Simulation summary

With r2SCAN+rVV10, we obtain for SbI3Cl8 in P-1 a nearest-neighbour bond length d(Sb–Cl) of 2.36 Å, a nearest-neighbour bond length d(I–Cl) of 2.37 Å and a shortest I–I bond length of 2.91 Å. Calculations on BaLaAuSi3 in Fmmm with DFT (r2SCAN) yield a shortest Si–Si bond length of 2.33 Å, a nearest-neighbour bond length d(Au–Si) of 2.47 Å, a nearest-neighbour bond length d(La–Si) of 3.25 Å and a nearest-neighbour bond length d(Ba–Au) of 3.39 Å. Calculations on triclinic MgV₂(PO₄)₂(OH)₂ in P1̄, triclinic with r2SCAN+U yield a nearest-neighbour bond length d(H–O) of 0.98 Å, a nearest-neighbour bond length d(P–O) of 1.52 Å, a nearest-neighbour bond length d(V–O) of 1.99 Å and a nearest-neighbour bond length d(Mg–O) of 2.03 Å. With DFT (r2SCAN), we obtain for Sc4InGa3 in Pmm2 a shortest Ga–Ga bond length of 2.56 Å, a nearest-neighbour bond length d(In–Ga) of 2.68 Å and a nearest-neighbour bond length d(Sc–Ga) of 2.82 Å. With DFT (r2SCAN), we obtain for monoclinic Zr₂Cr₂Si₂C in C2/m, monoclinic a nearest-neighbour bond length d(Cr–C) of 1.87 Å, a nearest-neighbour bond length d(Cr–Si) of 2.35 Å and a nearest-neighbour bond length d(Zr–C) of 2.45 Å. Calculations on tetragonal LaMnSb₂ in P4/nmm, tetragonal with r2SCAN+rVV10 yield a nearest-neighbour bond length d(Mn–Sb) of 2.82 Å, a shortest Sb–Sb bond length of 3.08 Å and a nearest-neighbour bond length d(La–Sb) of 3.31 Å. Calculations on triclinic Na₂SiO₂(OH)₂·4H₂O in P1̄, triclinic with r2SCAN+rVV10 yield a nearest-neighbour bond length d(H–O) of 0.98 Å, a nearest-neighbour bond length d(Si–O) of 1.61 Å and a nearest-neighbour bond length d(Na–O) of 2.29 Å. Calculations on tetragonal MgPd₆Te in P4/mmm, tetragonal with DFT (r2SCAN) yield a shortest Pd–Pd bond length of 2.76 Å, a nearest-neighbour bond length d(Mg–Pd) of 2.80 Å and a nearest-neighbour bond length d(Pd–Te) of 2.81 Å. Calculations on Mg3In4Sn2 in C2/c with DFT (r2SCAN) yield a shortest In–In bond length of 3.11 Å, a nearest-neighbour bond length d(Mg–Sn) of 3.13 Å and a nearest-neighbour bond length d(Mg–In) of 3.15 Å. Calculations on Ba2Mg15Zn2 in R-3m with DFT (r2SCAN) yield a shortest Zn–Zn bond length of 2.73 Å, a shortest Mg–Mg bond length of 3.00 Å and a nearest-neighbour bond length d(Ba–Mg) of 3.75 Å. With DFT (r2SCAN), we obtain for tetragonal Ag₅InSn in P4/mmm, tetragonal a nearest-neighbour bond length d(Ag–Sn) of 2.82 Å, a shortest Ag–Ag bond length of 2.92 Å and a nearest-neighbour bond length d(Ag–In) of 2.92 Å. Calculations on orthorhombic RbFeUS₃ in Cmcm, orthorhombic with DFT (r2SCAN) yield a nearest-neighbour bond length d(Fe–S) of 2.31 Å, a nearest-neighbour bond length d(U–S) of 2.73 Å and a nearest-neighbour bond length d(Rb–S) of 3.34 Å. Calculations on monoclinic Ti₃CO₃ in P2₁/m, monoclinic with DFT (r2SCAN) yield a nearest-neighbour bond length d(Ti–O) of 1.94 Å and a nearest-neighbour bond length d(Ti–C) of 2.07 Å. With DFT (r2SCAN), we obtain for rhombohedral Sc₃Mn₂Co₇ in R3̄m, rhombohedral a shortest Co–Co bond length of 2.38 Å, a nearest-neighbour bond length d(Mn–Co) of 2.47 Å, a nearest-neighbour bond length d(Sc–Co) of 2.79 Å and a nearest-neighbour bond length d(Sc–Mn) of 2.86 Å. With DFT (r2SCAN), we obtain for CaCoPtGe2 in I-4m2 a nearest-neighbour bond length d(Co–Ge) of 2.44 Å, a nearest-neighbour bond length d(Pt–Ge) of 2.44 Å and a nearest-neighbour bond length d(Ca–Ge) of 3.21 Å. With r2SCAN+rVV10, we obtain for monoclinic HgAu₂Te₂ in C2/m, monoclinic a nearest-neighbour bond length d(Au–Te) of 2.61 Å and a nearest-neighbour bond length d(Hg–Te) of 2.74 Å. With r2SCAN+rVV10, we obtain for monoclinic Tl₃PuSb₂Se₆ in C2/m, monoclinic a nearest-neighbour bond length d(Sb–Se) of 2.88 Å, a nearest-neighbour bond length d(Pu–Se) of 2.92 Å and a nearest-neighbour bond length d(Tl–Se) of 3.24 Å. With DFT (r2SCAN), we obtain for tetragonal Ac₂AgO₄ in I4/mmm, tetragonal a nearest-neighbour bond length d(Ag–O) of 2.12 Å and a nearest-neighbour bond length d(Ac–O) of 2.49 Å. Calculations on monoclinic LiHoP₄O₁₂ in C2/c, monoclinic with DFT (r2SCAN) yield a nearest-neighbour bond length d(P–O) of 1.49 Å, a nearest-neighbour bond length d(Li–O) of 1.96 Å and a nearest-neighbour bond length d(Ho–O) of 2.27 Å. Calculations on orthorhombic PdCrSe₄ in Imma, orthorhombic with DFT (r2SCAN) yield a nearest-neighbour bond length d(Cr–Se) of 2.50 Å and a nearest-neighbour bond length d(Pd–Se) of 2.51 Å. With r2SCAN+rVV10, we obtain for triclinic NaCu₂ZrCl₈ in P1̄, triclinic a nearest-neighbour bond length d(Cu–Cl) of 2.22 Å, a nearest-neighbour bond length d(Zr–Cl) of 2.43 Å and a nearest-neighbour bond length d(Na–Cl) of 2.72 Å. Calculations on cubic Ra₂ZrSnO₆ in Fm3̄m, cubic with DFT (r2SCAN) yield a nearest-neighbour bond length d(Sn–O) of 2.10 Å, a nearest-neighbour bond length d(Zr–O) of 2.11 Å and a nearest-neighbour bond length d(Ra–O) of 2.98 Å. Calculations on tetragonal CsTl₂FeCl₅ in I4/mcm, tetragonal with r2SCAN+U+rVV10 yield a nearest-neighbour bond length d(Fe–Cl) of 2.31 Å, a nearest-neighbour bond length d(Tl–Cl) of 3.16 Å and a nearest-neighbour bond length d(Cs–Cl) of 3.55 Å. Calculations on rhombohedral Y₃Ag₂Al₇ in R3̄m, rhombohedral with DFT (r2SCAN) yield a nearest-neighbour bond length d(Ag–Al) of 2.68 Å, a shortest Al–Al bond length of 2.71 Å, a nearest-neighbour bond length d(Y–Al) of 3.17 Å and a nearest-neighbour bond length d(Y–Ag) of 3.20 Å. With DFT (r2SCAN), we obtain for orthorhombic BaCaF₅ in Pmmm, orthorhombic a shortest F–F bond length of 1.99 Å, a nearest-neighbour bond length d(Ca–F) of 2.29 Å and a nearest-neighbour bond length d(Ba–F) of 2.68 Å. With r2SCAN+rVV10, we obtain for rhombohedral Cs₃Lu₂Cl₉ in R3̄c, rhombohedral a nearest-neighbour bond length d(Lu–Cl) of 2.49 Å and a nearest-neighbour bond length d(Cs–Cl) of 3.64 Å. Calculations on orthorhombic In(SH)Se in Cmc2₁, orthorhombic with r2SCAN+rVV10 yield a nearest-neighbour bond length d(H–S) of 1.36 Å, a nearest-neighbour bond length d(In–S) of 2.63 Å and a nearest-neighbour bond length d(In–Se) of 2.63 Å. With DFT (r2SCAN), we obtain for triclinic Na₆Mo₁₀O₃₃ in P1̄, triclinic a nearest-neighbour bond length d(Mo–O) of 1.70 Å and a nearest-neighbour bond length d(Na–O) of 2.31 Å. With DFT (r2SCAN), we obtain for monoclinic AgCd₂WO₆ in C2/m, monoclinic a nearest-neighbour bond length d(W–O) of 1.87 Å, a nearest-neighbour bond length d(Cd–O) of 2.12 Å and a nearest-neighbour bond length d(Ag–O) of 2.14 Å. Calculations on C8H14CoO12 in P-1 with r2SCAN+U+rVV10 yield a nearest-neighbour bond length d(H–O) of 0.97 Å, a nearest-neighbour bond length d(H–C) of 1.09 Å, a nearest-neighbour bond length d(C–O) of 1.24 Å and a nearest-neighbour bond length d(Co–O) of 2.04 Å. Calculations on monoclinic CsHgInBr₄ in C2/m, monoclinic with r2SCAN+rVV10 yield a nearest-neighbour bond length d(In–Br) of 2.51 Å, a shortest Hg–Hg bond length of 3.46 Å and a nearest-neighbour bond length d(Cs–Br) of 3.69 Å. With r2SCAN+U, we obtain for monoclinic Li₂CdUCl₈ in P2/m, monoclinic a nearest-neighbour bond length d(Li–Cl) of 2.45 Å, a nearest-neighbour bond length d(Cd–Cl) of 2.52 Å and a nearest-neighbour bond length d(U–Cl) of 2.60 Å.